Simulation summary

Formula	Symmetry	Case	Theory	Remark	Result
O8 Si3 Zr1	R3m	-	PBE	-	V/N 20.2 A^3/atom
Ca1 Cd1 S3 Zn1	P3m1	-	PBE	-	bulk elastic modulus 49 GPa
ordered TlCl0.5I0.5	Amm2	-	vdW-DF-cx	-	hole effective mass (harmonic mean over directions) 0.369 m0
ordered MoS1.5Se0.5	P3m1	[1-100] axis strained uniaxially by +2.4%	PBE+D3(BJ)	-	length of lattice vector a 3.233 Å; c-axis lattice parameter 12.19 Å; calculated density 5.607 g/cm3; average nearest-neighbor distance 2.421 Å; shortest S–neighbor distance in the first coordination shell 2.397 Å; largest S–ligand distance in the first coordination shell 2.427 Å
Al6 As1 Sb5	Pm	uniaxial strain ∥ [100]: +3%, transverse dimensions constant	PBEsol	-	average nearest-neighbor distance 2.626 Å; shortest Al–neighbor distance in the first coordination shell 2.501 Å; largest Al–ligand distance in the first coordination shell 2.756 Å
Mo3 Re1 S5 Se3	P3m1	biaxially strained by +1.6% in the (0001) plane	r2SCAN+rVV10	-	net spin moment 0.06 Bohr magnetons per atom
Ag1 Au1 Sn2	Pmma	same cell size and shape as AuCuSn2	PBEsol	-	average nearest-neighbor distance 2.722 Å; average distance from the Ag site to its 8 nearest neighbors 2.745 Å
O2 Sn1 Zn1	P4mm	-	PBEsol+D3(BJ)	-	effective mass of electrons 0.45 m0
Ga2Al3P3As2	Cm	-4.5% biaxial strain in the (100) plane, other dimensions held	PBE	-	calculated lowest direct band-gap energy E_dir 1.575 eV
hexagonal BN	-	[0001] axis strained uniaxially by -2.4%	rev-vdW-DF2	-	mean transverse strain ε_trans -0.007 %
Ag2 F18 Li1 Ni6	P321	-	PBE+U	-	largest local spin magnetic moment μ_spin 1.840 μB
Cd2 O4 Sn1 Zn1	P3m1	-	PBEsol	-	V/N 15.7 A^3/atom
Au7 Eu4 Sn9	P-4m2	-	PBE+U	-	length of lattice vector a 4.783 Å; c-axis lattice parameter 23.01 Å
PtNiSi2	Pmc21	-2% uniaxial strain along [010]	MACE-MPA-0 (machine-learned potential)	-	V/N 13.6 A^3/atom
Cd1 Mn1 Te2	Cmmm	biaxially strained by -1% in the (100) plane	PBE	-	net spin moment 0.00 Bohr magnetons per atom
ordered Zn0.5Cd0.5SnO3	Cm	same cell size and shape as ZnCuSn2O6	PBE	-	calculated bandgap 1.36 eV
Bi1 Sb3 Se2 Te4	-	sheet, uniaxial Δa/a0 = +1%, with a the shortest lattice vector	PBE	-	calculated bandgap 0.66 eV
Cl6 Ni1 Ru1	C2	-	r2SCAN	doubtful: it includes the strain energy of another functional's geometry	E_f -0.84 eV per atom
Si2GeO6	C222	-2% uniaxial strain along [100]	PBE0@PBE	-	calculated lowest direct band-gap energy E_dir 7.340 eV
ordered Sc0.5Ga0.5N	P2/m	-	PBEsol	-	V/N 10.4 A^3/atom
Cd3Hg2Te5	R3m	+2% biaxial strain in the (100) plane	PBE	-	c-axis lattice parameter 58.52 Å; calculated density 6.116 g/cm3; average nearest-neighbor distance 2.879 Å; shortest Cd–neighbor distance in the first coordination shell 2.876 Å; largest Cd–ligand distance in the first coordination shell 2.904 Å; strain component in the direction normal to (100) -1.693 %
I1 Pb2 Sb1	P4/mmm	-	PBE	-	V/N 36.2 A^3/atom
Al2 Bi1 La1 O6	P42/mcm	[100] axis strained uniaxially by +1.5%	PBEsol	-	calculated lowest direct band-gap energy E_dir 2.938 eV
Li1 Nb1 O3	P21/c	[010] axis strained uniaxially by +2%	PBEsol	-	largest Li–ligand distance in the first coordination shell 2.234 Å; mean transverse strain ε_trans -0.805 %